{"formula": "monoclinic C₄H₈Cl₂NpO₃", "sg": "#15", "xc": "r2SCAN+rVV10", "shortest H–C distance [Å]": 1.09, "shortest C–O distance [Å]": 1.47, "shortest Np–O distance [Å]": 1.75, "shortest Np–Cl distance [Å]": 2.74}
{"formula": "Co6RhPt", "sg": "P-6m2", "xc": "DFT (r2SCAN)", "NN Co–Co separation [Å]": 2.45, "shortest Co–Rh distance [Å]": 2.57, "shortest Co–Pt distance [Å]": 2.58}
{"formula": "scheelite-type SmAsO₄", "xc": "DFT (r2SCAN)", "shortest As–O distance [Å]": 1.70, "shortest Sm–O distance [Å]": 2.40}
{"formula": "monoclinic Tl₃Bi₂NpSe₆", "sg": "#12", "xc": "r2SCAN+rVV10", "shortest Np–Se distance [Å]": 2.94, "shortest Bi–Se distance [Å]": 2.95, "shortest Tl–Se distance [Å]": 3.26}
{"formula": "trigonal Nb₃WCr₈", "sg": "#156", "xc": "DFT (r2SCAN)", "NN Cr–Cr separation [Å]": 2.38, "shortest Nb–Cr distance [Å]": 2.79, "shortest W–Cr distance [Å]": 2.79}
{"formula": "CsK2OsBr8", "sg": "P2/m", "xc": "r2SCAN+rVV10", "shortest Os–Br distance [Å]": 2.49, "NN Br–Br separation [Å]": 2.95, "shortest K–Br distance [Å]": 3.20, "shortest Cs–Br distance [Å]": 3.77}
{"formula": "monoclinic AgZn(SeO₄)₂", "sg": "#12", "xc": "DFT (r2SCAN)", "shortest Se–O distance [Å]": 1.63, "shortest Zn–O distance [Å]": 2.00, "shortest Ag–O distance [Å]": 2.10}
{"formula": "orthorhombic Zr₂Fe₅AlB₂", "sg": "#55", "xc": "DFT (r2SCAN)", "shortest Fe–B distance [Å]": 2.15, "shortest Fe–Al distance [Å]": 2.55, "shortest Zr–B distance [Å]": 2.57}
{"formula": "tetragonal LaZn₃Ga₄", "sg": "#123", "xc": "DFT (r2SCAN)", "NN Zn–Zn separation [Å]": 2.41, "shortest Zn–Ga distance [Å]": 2.57, "shortest La–Zn distance [Å]": 3.32}
{"formula": "cubic Cs₂TlAlH₆", "sg": "#225", "xc": "DFT (r2SCAN)", "shortest Al–H distance [Å]": 1.78, "shortest Tl–H distance [Å]": 2.63, "shortest Cs–H distance [Å]": 3.15}
{"formula": "Cs3RhO3", "sg": "Cmcm", "xc": "r2SCAN+rVV10", "shortest Rh–O distance [Å]": 1.83, "shortest Cs–O distance [Å]": 2.94}
{"formula": "monoclinic Mn₅O₈", "sg": "#12", "xc": "r2SCAN+U", "shortest Mn–O distance [Å]": 1.87}
{"formula": "InRh4S8", "sg": "F-43m", "xc": "DFT (r2SCAN)", "shortest Rh–S distance [Å]": 2.34, "shortest In–S distance [Å]": 2.47}
{"formula": "rhombohedral NaInBr₃", "sg": "#146", "xc": "r2SCAN+rVV10", "shortest In–Br distance [Å]": 2.68, "shortest Na–Br distance [Å]": 2.90}
{"formula": "tetragonal YCu₂Sb₂O₄Se₂", "sg": "#139", "xc": "r2SCAN+rVV10", "shortest Sb–O distance [Å]": 2.16, "shortest Y–O distance [Å]": 2.35, "shortest Cu–Se distance [Å]": 2.43}
{"formula": "tetragonal BaRh₄P₂", "sg": "#136", "xc": "DFT (r2SCAN)", "shortest Rh–P distance [Å]": 2.40, "shortest Ba–P distance [Å]": 3.00}